## amorphous In-Zn oxide (In:Zn = 1:5), Zn atom (neighbours O at 1.95, 1.95, 1.98 and 2.17 Å; nearest metal Zn at 2.86 Å; 2.96 Å from the defect) at interstitial H (charge +1; as a hydroxyl; nearest metals Zn at 2.4 Å, Zn at 2.5 Å, Zn at 2.5 Å, Zn at 2.6 Å and In at 2.7 Å)
HSE06 on r²SCAN geometries results
remark: such values missed their lab check; a learned potential made the glass
⁶⁷Zn quadrupole coupling C_Q (eQV_zz/h): 16.2 MHz
electric-field-gradient (EFG) asymmetry η: 0.57

## parallel bilayer of GaSe-type AlS on PtS2 in AbC CaaC stacking, stacking listed bottom to top, anions in uppercase, layers strained to a common in-plane lattice constant
rev-vdW-DF2 results
remark: not checked against measurements
energy relative to AbC AbbA stacking: 73.71 meV per unit cell
perpendicular distance between facing atomic planes of neighbouring layers: 3.675 Å
dipole potential step (upper vacuum relative to lower vacuum): 86.9 mV